Calculated properties

[HSE06 ΔSCF on r2SCAN+rVV10 geometries] fluorinated (111) face of bixbyite-structured Y₂O₃ carrying 3.1 bridging fluorine atoms per square nanometer, surface Y atom (bonded to 4 O and 2 F; 1.0 Å below the surface's top heavy atom; one of 3 alike) (remark: its lab check passed, but had no case like this; less sure for a transition metal in a compound): ΔEB(Y 3d5/2) relative to the substrate line = 0.78 eV